Calculated properties

Crystal; Symmetry; System; Theory; Result
Co2RuO6; R-3; -; r²SCAN+rVV10; layer exfoliation energy 24.6 meV/Å²
PaTe3; P21/m, #11; -; r²SCAN+rVV10; layer exfoliation energy 22.1 meV/Å²
Ta8Mo7S; P4mm; -; r²SCAN+rVV10; "layer exfoliation energy 43.2 meV/Å²; E_exf (no vdW term) 11.1 meV/Å²"
GaTa52Se27; I4, #79; -; r²SCAN+D4; layer exfoliation energy 6.5 meV/Å²
metatelluric acid (H2TeO4); P21/c, #14; -; r²SCAN+D4; layer exfoliation energy 20.2 meV/Å²
Ta4Se9; R3m, #160; -; r²SCAN+rVV10; layer exfoliation energy 17.0 meV/Å²
tantalum(IV) sulfide (TaS2); P-6c2, #188; -; r²SCAN+rVV10; layer exfoliation energy 18.3 meV/Å²
YPdTe2; P-3m1, #164; -; r²SCAN+rVV10; layer exfoliation energy 19.1 meV/Å²
PbBi; Cmcm, #63; -; r²SCAN+rVV10; "layer exfoliation energy 35.2 meV/Å²; E_exf (no vdW term) 17.3 meV/Å²"
ditin trisulfide (Sn2S3); R-3, #148; orbitals: S Sn; r²SCAN+rVV10; "layer exfoliation energy 18.7 meV/Å²; S s contribution to the monolayer valence band maximum 0.00 %; relative S-p weight at the valence band edge of the isolated layer 60 %; Sn s contribution to the monolayer valence band maximum 20 %; relative Sn-p weight at the valence band edge of the isolated layer 18 %; S s-orbital character of the CBM in the freestanding monolayer 3 %"
4Hb-tantalum(IV) selenide; P63/mmc, #194; -; r²SCAN+rVV10; "layer exfoliation energy 24.2 meV/Å²; E_exf (no vdW term) 5.7 meV/Å²"
C; Immm; -; r²SCAN+rVV10; "layer exfoliation energy 15.1 meV/Å²; monolayer ionization potential 5.46 eV; isolated-layer net areal moment density m/A 0 μB per nm²; calculated monolayer E_g,dir − E_g 0.17 eV; calculated band gap increase from bulk to freestanding monolayer 0.18 eV"
Hf2Te13; C2/m; -; r²SCAN+D4; layer exfoliation energy 14.3 meV/Å²
chromium silicon tritelluride (CrSiTe3); R-3, #148; -; r²SCAN+rVV10; "layer exfoliation energy 17.8 meV/Å²; E_exf (no vdW term) 3.5 meV/Å²"
Ga2CrS4; C2/m, #12; -; r²SCAN+rVV10; layer exfoliation energy 16.8 meV/Å²
Co2MoO4(TeO3); R3; -; r²SCAN+U+rVV10; layer exfoliation energy 34.0 meV/Å²